Simulation summary

We ran GGA-PBEsol on Sr2CaNi3Si6 (space group C2/m) and found that its wavenumber of the lowest-lying optical phonon at the Brillouin zone centre (negative if imaginary) is 89.91 cm-1.